Calculated properties

NbCoB2 [Pnma] by r2SCAN => ε_2 at 3 eV excluding the intraband (Drude) term 16, ε_2 at 5 eV excluding the intraband (Drude) term 12
monoclinic LaMg9Ni3 [No. 12] by r2SCAN => ε_2 at 3 eV excluding the intraband (Drude) term 10, ε_2 at 5 eV excluding the intraband (Drude) term 3.5
SrCaCuSe3 [Cmcm] by r2SCAN+rVV10 => ε_2 at 3 eV excluding the intraband (Drude) term 0.55, ε_2 at 5 eV excluding the intraband (Drude) term 6.9
CaPd2Bi3 [Pmc21] by r2SCAN+rVV10 => ε_2 at 3 eV excluding the intraband (Drude) term 13, ε_2 at 5 eV excluding the intraband (Drude) term 7.3
tetragonal HoRh2Ge2 [No. 139] by r2SCAN => ε_2 at 3 eV excluding the intraband (Drude) term 9.5, ε_2 at 5 eV excluding the intraband (Drude) term 8.0
monoclinic Ca2AgAl6 [No. 12] by r2SCAN => ε_2 at 0.5 eV excluding the intraband (Drude) term 63, ε_2 at 0.75 eV excluding the intraband (Drude) term 49, ε_2 at 1 eV excluding the intraband (Drude) term 41, ε_2 at 1.25 eV excluding the intraband (Drude) term 37, ε_2 at 1.5 eV excluding the intraband (Drude) term 33, ε_2 at 2 eV excluding the intraband (Drude) term 27
orthorhombic YMg14Si [No. 38] by r2SCAN => ε_2 at 0.5 eV excluding the intraband (Drude) term 181, ε_2 at 0.75 eV excluding the intraband (Drude) term 105, ε_2 at 1 eV excluding the intraband (Drude) term 68, ε_2 at 1.25 eV excluding the intraband (Drude) term 44, ε_2 at 1.5 eV excluding the intraband (Drude) term 30, ε_2 at 2 eV excluding the intraband (Drude) term 17
tetragonal La2NiCu3As4 [No. 115] by r2SCAN => ε_2 at 0.5 eV excluding the intraband (Drude) term 49, ε_2 at 0.75 eV excluding the intraband (Drude) term 29, ε_2 at 1 eV excluding the intraband (Drude) term 17, ε_2 at 1.25 eV excluding the intraband (Drude) term 14, ε_2 at 1.5 eV excluding the intraband (Drude) term 18, ε_2 at 2 eV excluding the intraband (Drude) term 20
orthorhombic Ti2Cu3Al3 [No. 47] by r2SCAN => ε_2 at 3 eV excluding the intraband (Drude) term 12, ε_2 at 5 eV excluding the intraband (Drude) term 12
monoclinic Mg3Ga4Al2 [No. 12] by r2SCAN => ε_2 at 3 eV excluding the intraband (Drude) term 21, ε_2 at 5 eV excluding the intraband (Drude) term 3.5
monoclinic Pd6CuAg2 [No. 12] by r2SCAN => ε_2 at 3 eV excluding the intraband (Drude) term 11, ε_2 at 5 eV excluding the intraband (Drude) term 5.1
rhombohedral SrMgAg4Sn2 [No. 166] by r2SCAN => ε_2 at 3 eV excluding the intraband (Drude) term 17, ε_2 at 5 eV excluding the intraband (Drude) term 2.7